Computed values

Compound, Symmetry, Case, Theory, Remark, Result
Cs2P3, Fmmm, holes, HSE06 + SOC, -, peak thermoelectric power factor per relaxation time at 300 K 4.1 ×10¹⁰ W/(m K² s); peak thermoelectric power factor per relaxation time at 600 K 12 ×10¹⁰ W/(m K² s); peak thermoelectric power factor per relaxation time at 900 K 19 ×10¹⁰ W/(m K² s)
Bi3CuO6, Cmc21, -, r2SCAN meta-GGA, has imaginary modes, minimum phonon frequency (negative if imaginary) -116 cm^-1
BaSi₆ON₈, Imm2, holes in the valence band, r²SCAN + SOC, -, thermopower at 600 K for a doping level of 1e+18 cm⁻³ 785 μV/K; thermopower at 600 K for a doping level of 1e+19 cm⁻³ 587 μV/K; thermopower at 600 K for a doping level of 1e+20 cm⁻³ 390 μV/K; thermopower at 600 K for a doping level of 1e+21 cm⁻³ 201 μV/K
Sr₃As₄, Fdd2, holes in the valence band, HSE06 + SOC, -, peak thermoelectric power factor per relaxation time at 300 K 11 ×10¹⁰ W/(m K² s); peak thermoelectric power factor per relaxation time at 600 K 19 ×10¹⁰ W/(m K² s); peak thermoelectric power factor per relaxation time at 900 K 27 ×10¹⁰ W/(m K² s)